Calculated properties

At the the RPA on two polymorphs (on r2SCAN's orbitals) level, full-Heusler ScPt₂Sn shows a RPA total-energy difference with respect to the other phase (positive if this one is higher) of 45 meV/atom.